Calculated properties

- ordered SnSe0.75S0.25 in Cm: rev-vdW-DF2 avg. distance from Se to its 5 NNs 2.958 Å, avg. distance from S to its 5 NNs 2.934 Å
- SrYAuSe2S in Pm: HSE avg. distance from Se to its 5 NNs 2.942 Å, avg. distance from S to its 5 NNs 2.834 Å